Calculated properties

Q: What does DFT (PBE) give for CoMnNiPd (110) (Pmm2) (d_slab = 4.3 Å)?
A: The work function is 4.73 eV.

Q: What does DFT (PBEsol) give for Ge₂MoSi₂W (100) (C2/m) (d_slab = 8.0 Å)?
A: The work function is 4.51 eV.

Q: What does WC give for CoNiPd₂ (110) (Pmm2) (d_slab = 8.5 Å)?
A: The work function is 5.00 eV.

In experiments on Hg (solid, R-3m), the work function is 4.43 eV (polycrystal, 173 K).
Q: What does DFT (PBE) give for the (11-20) facet of mercury (Hg) (P6/mmm) (d_slab = 8.4 Å)?
A: The work function is 3.88 eV.